bare Si(001)-2×1 surface, reaction Si3H8(g) → Si3H7* + H* (dissociative adsorption) at facing atoms of two dimer rows (bare Si and bare Si), A = 2.36 nm² per surface cell / r²SCAN+rVV10 / length of the new Si-Si bond in the product 2.34 Å / length of the new H-Si bond in the product 1.50 Å
interstitial hydrogen in amorphous indium silicon oxide (In:Si = 5:1), S4 (155-atom structural model) / HISS + transition-state theory with r²SCAN prefactors (remark: a learned potential made the glass; the activation energy is too high, to judge by measurements on In-Ga-Zn oxides) / activation energy of the defect's diffusivity (charge +1, 100 to 400 °C) 1.38 eV / log10 of the diffusivity's Arrhenius prefactor in cm²/s (charge +1, 100 to 400 °C) -1.1